Simulation summary

When DyNiBi (F-43m) is calculated with r2SCAN, the largest ω_LO among the polar modes is 177 cm-1.

We ran HSE06 with spin–orbit coupling on InAsSe3 (Cmc21) and found that its intrinsic carrier concentration at 600 K is 5.9e+14 per cm³ and its intrinsic carrier concentration at 900 K is 6.1e+16 per cm³.